Simulation summary

| Compound | Space group | Case | Method | Remark | Result | lab value |
|---|---|---|---|---|---|---|
| CoNiAs2 | Pnnm | - | r²SCAN | - | D(E) averaged from about 0.2 eV below to about 0.2 eV above EF 0.652 states/eV per atom | - |
| monoclinic PdNiSi₂(010) surface | P2₁/m, #11 | 10.2 Å thick film | r²SCAN | doubtful: it includes the strain energy of another functional's geometry | specific surface energy 1.69 J/m^2 | - |
| TiHfSe4 | P-3m1 | As substituting for Se (next to 3 Ti), 6.25% As | rev-vdW-DF2 | - | lattice parameter a 3.633 angstrom; c-axis lattice parameter 12.03 angstrom; mean dopant–neighbour distance over the 3 closest atoms 2.566 angstrom; relative variation of the volume per atom -0.829 % | - |
| FeCoPtNi | P2/m | - | GGA-PBEsol | - | ΔHf -0.06 eV per atom | - |
| orthorhombic SnGePI | Pmn2₁, #31 | 2D slab, 2-layer-thick film | HSE06@PBE | doubtful: the k-points may have missed a band edge, or a crossing of bands | computed lowest direct band-gap energy E_dir 1.468 eV | - |
| Bi2Sb2TeSe5 | - | sheet | GGA-PBE | - | nearest-neighbor distance averaged over all atoms 2.833 angstrom; height difference Δz between the highest and lowest atoms 7.260 angstrom; lattice parameter a 4.157 angstrom; b lattice parameter 7.237 angstrom; average bond length from Te to its 3 closest atoms 3.148 angstrom; average bond length from Se to its 3 closest atoms 2.893 angstrom | - |
| cubic ordered Zn₀.₇₅Cd₀.₂₅O | P4̄3m, #215 | - | SCAN | doubtful: it includes the strain energy of another functional's geometry | alloy formation enthalpy from the F4̄3m parent compounds ZnO and CdO 21.85 meV atom⁻¹ | - |
| rhombohedral bismuth triselenide | R3̄m, #166 | 2D slab, 2-layer-thick film | rSCAN | - | E_vac − E_VBM 5.80 eV | - |
| hexagonal HCdOCl(112̄0) surface | P6₃mc, #186 | 3.7 Å thick film | r²SCAN | - | electron affinity χ 3.81 eV | - |
| In5N2P3 | Imm2 | - | PET-OMAD-S (machine-learned potential) | - | average volume per atom 20.8 Å³/atom | - |
| beta-sodium disulfide | P6₃/mmc, #194 | neutral antisite S on the Na sublattice (site 2 of 2), 32-atom supercell | GGA-PBE | - | net magnetic moment of the simulation cell (spin only) 0.997 μ_B; largest local magnetic moment (spin contribution) 0.263 μ_B | - |
| hcp Al | P63/mmc | (10-10) surface, 4.9 Å film | revPBE+D3(BJ) | - | specific surface energy 1.38 J/m^2 | Al (Fm-3m): mean surface energy = 1.14 J/m² (in ultra high vacuum or helium) |